Crystal & Space group & System & Functional & Remark & Calculated VBM–CBM gap [eV] & experimental value \\
\hline
InZnAs2 & P2/m & on the lattice of InAuAs2 & HSE03 & - & 0.00 & - \\
As$_{4}$Ge$_{2}$K$_{3}$Rb & No. 8 & under uniaxial strain of +2% in the [100] direction, other dimensions fixed & DFT-HSE06 & - & 1.59 & - \\
Nb3Ta2Mo2 & R-3m & on the lattice of Nb3W2Mo2 & DFT-PBEsol & - & 0.00 & - \\
CuMgSi$_{2}$Sr & No. 119 & - & DFT-HSE06 & - & 0.00 & - \\
AlB$_{2}$GaN$_{4}$ & No. 6 & - & LAK & - & 4.87 & - \\
MnB2 & Cmmm & - & DFT-PBEsol & not the ground state & 0.00 & MnB2 (P6/mmm): band gap = 0 eV (a metal, no gap) \\
HfN$_{6}$Y$_{4}$Zr & No. 12 & -3.6% biaxial strain parallel to (001), zero out-of-plane strain & HSEsol+SOC & - & 0.00 & - \\
LaRu2Si2N & I4/mmm & -1.5% uniaxial strain along [110] & DFT-HSE06 & - & 0.00 & - \\
LuAgOS & Cmme & on the lattice of LuAuOS & DFT-HSE06 & - & 2.16 & - \\
BaLi$_{2}$O$_{2}$ & No. 164 & - & DFT (LDA) & - & 3.10 & - \\
BiIn$_{2}$Ni$_{4}$SbTi$_{4}$ & No. 82 & (001) plane strained biaxially by -1.5% & DFT-HSE06 & - & 0.56 & - \\
chalcopyrite CdSiAs2 & I-42d & +3% shear strain between [110] and [001] & DFT-HSE06 & - & 1.35 & unstrained CdSiAs2 (I-42d): band gap = 1.6 eV \\
CuGeSiZr & No. 129 & - & HSEsol & - & 0.00 & - \\
BeHgMg$_{2}$Te$_{4}$ & No. 160 & - & r²SCAN+D4 & - & 1.30 & - \\
GaInPSb & No. 8 & - & DFT-HSE06 & - & 0.49 & - \\
In2SnCl2Br2 & C2/m & - & DFT-HSE06 & - & 2.27 & - \\
CaLuSeTe & No. 160 & - & HSE03 & - & 0.00 & - \\
CrMo3Ru2 & R-3m & -1.2% biaxial strain in the (11-20) plane & DFT-HSE06 & - & 0.00 & - \\
SSe$_{3}$Zn$_{4}$ & No. 121 & - & DFT-r2SCAN & - & 2.04 & - \\
Li$_{4}$S$_{3}$Se$_{3}$Zr$_{2}$ & No. 8 & - & DFT-HSE06 & - & 1.74 & - \\
Mg$_{2}$PbS$_{2}$Se$_{2}$Sn & No. 8 & +2% strain applied along the [001] axis & OFR2 & - & 1.15 & - \\
Cd$_{3}$O$_{8}$Zn$_{5}$ & No. 156 & - & DFT-r2SCAN & - & 0.29 & - \\
AuMoSe$_{4}$ & No. 10 & - & HSE03 & - & 0.00 & - \\
rock-salt CdS & Fm-3m & +1% biaxial strain in the (001) plane & DFT-HSE06 & - & 0.86 & unstrained CdS (P63mc): band gap = 2.4 eV (295 K) \\
Au$_{2}$CuTa & No. 123 & - & DFT-r2SCAN & - & 0.00 & - \\
FeIr$_{2}$Mn & No. 119 & - & DFT-PBEsol & doubtful & 0.00 & - \\
CrN & No. 139 & - & PBEsol+SOC & - & 0.00 & - \\
NPS$_{2}$Y$_{4}$ & No. 10 & - & DFT (LDA) & - & 0.00 & - \\
AlI$_{4}$Li & No. 82 & - & DFT-HSE06 & - & 4.83 & - \\
K2Mg2SbBi & P4mm & - & RS-DDH & - & 1.44 & - \\
InZnZr$_{2}$ & No. 123 & - & BLYP & - & 0.00 & - \\
C$_{5}$Ta$_{2}$V$_{2}$W & No. 156 & - & DFT-HSE06 & - & 0.00 & - \\